DFT results

interstitial H in amorphous In-Sb oxide (In:Sb = 5:1) (mean over sites) was studied in r2SCAN (remark: a learned potential made the glass; not checked against measurements; some of its traps are shallow in r2SCAN, and may ionise in a larger cell), where its E(OH beside 2 trapped e⁻) − E(hydride) at charge -1 equals -1.13 eV.